First-principles data

rev-vdW-DF2 gives CH3CH(CH3)OH(ads) → CH3C(CH3)OH(ads) + H(ads) on Ir(111) at a PF3 precoverage of 2.9 nm⁻² (lateral cell area: 1.03 nm²) a breaking C-H bond distance at the TS of 2.05 Å, a magnitude of the imaginary frequency at the transition state in the rigid-slab approximation of 471 cm⁻¹, a q_Bader(ads) at the TS of 0.40 e and a ZPE correction to the forward barrier of -0.18 eV.